Calculated properties

| crystal | symmetry | method | remark | result |
|---|---|---|---|---|
| Sr2MgSn | Fm-3m | r²SCAN | - | mean Bader basin volume V_Bader of Sr 22.7 Å³; mean Bader basin volume V_Bader of Mg 34.2 Å³; mean Bader basin volume V_Bader of Sn 55.0 Å³ |
| Pr2Pd2O5 | P42/m, No. 84 | HSE | 4f levels left out | calculated band-gap energy 2.9 eV |